Computed values

When NaGaW$_{2}$O$_{8}$ (space group C2/c) (temperature: 900, bands: hse06, carriers: electrons, doping: 19) is calculated with phonons at Γ and the response to a field (r2SCAN+U), the zero-frequency dielectric constant ε(0) given to AMSET is 13.9 and the effective polar-mode energy E$_{po}$ is 69 meV. We ran phonons at Γ and the response to a field (r2SCAN+rVV10) on ordered MgTe$_{0.25}$Se$_{0.75}$ (space group R3m) and found that its zero-frequency dielectric constant ε(0) given to AMSET is 6.9 and its effective polar-mode energy E$_{po}$ is 40 meV. We ran phonons at Γ and the response to a field (r2SCAN+rVV10) on beta-lead tellurite and found that its zero-frequency dielectric constant ε(0) given to AMSET is 22.1 and its effective polar-mode energy E$_{po}$ is 33 meV. We ran phonons at Γ and the response to a field (r2SCAN) on CaAg$_{2}$SnS$_{4}$ (space group P$\bar{4}$2m) and found that its zero-frequency dielectric constant ε(0) given to AMSET is 8.5 and its effective polar-mode energy E$_{po}$ is 34 meV. We ran phonons at Γ and the response to a field (r2SCAN) on SrCaPb (space group Pnma) and found that its zero-frequency dielectric constant ε(0) given to AMSET is 24.1 and its effective polar-mode energy E$_{po}$ is 14 meV. When LaZn$_{3}$As$_{3}$ (space group Pnma) is calculated with phonons at Γ and the response to a field (r2SCAN), the zero-frequency dielectric constant ε(0) given to AMSET is 30.7 and the effective polar-mode energy E$_{po}$ is 21 meV. When CuPt-ordered In$_{0.5}$Ga$_{0.5}$P is calculated with phonons at Γ and the response to a field (r2SCAN+rVV10), the zero-frequency dielectric constant ε(0) given to AMSET is 12.2 and the effective polar-mode energy E$_{po}$ is 44 meV. When BeAl2SiN4 (space group Pc) (temperature: 900, bands: hse06, carriers: holes, doping: 19) is calculated with phonons at Γ and the response to a field (r2SCAN+rVV10), the zero-frequency dielectric constant ε(0) given to AMSET is 8.5 and the effective polar-mode energy E$_{po}$ is 117 meV. We ran phonons at Γ and the response to a field (r2SCAN) on Sc$_{3}$InS$_{6}$ (space group R3) and found that its zero-frequency dielectric constant ε(0) given to AMSET is 20.8 and its effective polar-mode energy E$_{po}$ is 43 meV. We ran phonons at Γ and the response to a field (r2SCAN+rVV10) on CsIn5S8 (space group C2/m) and found that its zero-frequency dielectric constant ε(0) given to AMSET is 21.5 and its effective polar-mode energy E$_{po}$ is 24 meV. When SrZnOSe (space group P6$_{3}$mc) (temperature: 600, bands: hse06, carriers: holes, doping: 19) is calculated with phonons at Γ and the response to a field (r2SCAN+rVV10), the zero-frequency dielectric constant ε(0) given to AMSET is 10.1 and the effective polar-mode energy E$_{po}$ is 36 meV. When chalcopyrite magnesium silicon arsenide (temperature: 600, carriers: electrons, doping: 19) is calculated with phonons at Γ and the response to a field (r2SCAN+rVV10), the zero-frequency dielectric constant ε(0) given to AMSET is 10.8 and the effective polar-mode energy E$_{po}$ is 44 meV. When In4SnTe7 (space group Pmn21) is calculated with phonons at Γ and the response to a field (r2SCAN+rVV10), the zero-frequency dielectric constant ε(0) given to AMSET is 12.1 and the effective polar-mode energy E$_{po}$ is 17 meV. We ran phonons at Γ and the response to a field (r2SCAN) on GeO (space group P212121) and found that its zero-frequency dielectric constant ε(0) given to AMSET is 13.5 and its effective polar-mode energy E$_{po}$ is 64 meV. When Li$_{2}$Tl$_{2}$GeTe$_{4}$ (space group Ibam) (temperature: 600, bands: hse06, carriers: electrons, doping: 19) is calculated with phonons at Γ and the response to a field (r2SCAN+rVV10), the zero-frequency dielectric constant ε(0) given to AMSET is 19.2 and the effective polar-mode energy E$_{po}$ is 9 meV. When Ba3CeTe7 (space group Imm2) is calculated with phonons at Γ and the response to a field (r2SCAN+rVV10), the zero-frequency dielectric constant ε(0) given to AMSET is 17.2 and the effective polar-mode energy E$_{po}$ is 15 meV. We ran phonons at Γ and the response to a field (r2SCAN) on K$_{2}$Mg$_{3}$SiP$_{4}$ (space group Ibam) (temperature: 900, bands: hse06, carriers: holes, doping: 19) and found that its zero-frequency dielectric constant ε(0) given to AMSET is 12.1 and its effective polar-mode energy E$_{po}$ is 23 meV. When Sr$_{3}$AsP$_{2}$ (space group P$\bar{6}$2m) is calculated with phonons at Γ and the response to a field (r2SCAN), the zero-frequency dielectric constant ε(0) given to AMSET is 11.5 and the effective polar-mode energy E$_{po}$ is 27 meV. When Ba3Sn2O7 (space group I4/mmm) is calculated with phonons at Γ and the response to a field (r2SCAN), the zero-frequency dielectric constant ε(0) given to AMSET is 17.2 and the effective polar-mode energy E$_{po}$ is 54 meV. When NaCl-type barium polonide is calculated with phonons at Γ and the response to a field (r2SCAN), the zero-frequency dielectric constant ε(0) given to AMSET is 12.1 and the effective polar-mode energy E$_{po}$ is 14 meV. We ran phonons at Γ and the response to a field (r2SCAN) on CuAlSnS$_{4}$ (space group Imma) and found that its zero-frequency dielectric constant ε(0) given to AMSET is 12.7 and its effective polar-mode energy E$_{po}$ is 40 meV. We ran phonons at Γ and the response to a field (r2SCAN+rVV10) on AgIn$_{5}$Te$_{8}$ (space group P$\bar{4}$2m) and found that its zero-frequency dielectric constant ε(0) given to AMSET is 12.5 and its effective polar-mode energy E$_{po}$ is 16 meV. We ran phonons at Γ and the response to a field (r2SCAN+rVV10) on Ca$_{3}$Si$_{2}$P$_{4}$ (space group P2$_{1}$/c) and found that its zero-frequency dielectric constant ε(0) given to AMSET is 14.4 and its effective polar-mode energy E$_{po}$ is 39 meV. When Lu$_{3}$CuGeSe$_{7}$ (space group P6$_{3}$) is calculated with phonons at Γ and the response to a field (r2SCAN+rVV10), the zero-frequency dielectric constant ε(0) given to AMSET is 16.4 and the effective polar-mode energy E$_{po}$ is 21 meV. When ordered Hg$_{0.5}$Zn$_{0.5}$Se$_{0.5}$S$_{0.5}$ (space group R3m) is calculated with phonons at Γ and the response to a field (r2SCAN), the zero-frequency dielectric constant ε(0) given to AMSET is 14.6 and the effective polar-mode energy E$_{po}$ is 22 meV. We ran phonons at Γ and the response to a field (r2SCAN) on ordered ZnSiSb$_{0.5}$As$_{1.5}$ (space group C2) (temperature: 600, bands: hse06, carriers: holes, doping: 19) and found that its zero-frequency dielectric constant ε(0) given to AMSET is 13.5 and its effective polar-mode energy E$_{po}$ is 32 meV. When chalcopyrite cadmium germanium phosphide (temperature: 300, bands: hse06, carriers: holes, doping: 19) is calculated with phonons at Γ and the response to a field (r2SCAN), the zero-frequency dielectric constant ε(0) given to AMSET is 13.2 and the effective polar-mode energy E$_{po}$ is 37 meV. When LiSiS$_{2}$ (space group P2/m) is calculated with phonons at Γ and the response to a field (r2SCAN), the zero-frequency dielectric constant ε(0) given to AMSET is 10.2 and the effective polar-mode energy E$_{po}$ is 43 meV. We ran phonons at Γ and the response to a field (r2SCAN) on Mg$_{2}$PbSiP$_{4}$ (space group I$\bar{4}$) and found that its zero-frequency dielectric constant ε(0) given to AMSET is 12.7 and its effective polar-mode energy E$_{po}$ is 36 meV. When ilmenite NaBiO3 (space group R-3) is calculated with phonons at Γ and the response to a field (r2SCAN), the zero-frequency dielectric constant ε(0) given to AMSET is 9.6 and the effective polar-mode energy E$_{po}$ is 53 meV. When Ga$_{2}$SiTe (space group I$\bar{4}$2d) is calculated with phonons at Γ and the response to a field (r2SCAN+rVV10), the zero-frequency dielectric constant ε(0) given to AMSET is 14.5 and the effective polar-mode energy E$_{po}$ is 24 meV. We ran phonons at Γ and the response to a field (r2SCAN+rVV10) on InSbSe (space group Pm) and found that its zero-frequency dielectric constant ε(0) given to AMSET is 9.8 and its effective polar-mode energy E$_{po}$ is 21 meV.